formula	space group	theory	V/N [Å³/atom]
Cu$_{6}$SnWSe$_{4}$S$_{4}$	Imm2, No. 44	optB88-vdW	22.0
FeCo$_{4}$Pd	P3m1, No. 156	hybrid DFT (HSE06)	12.8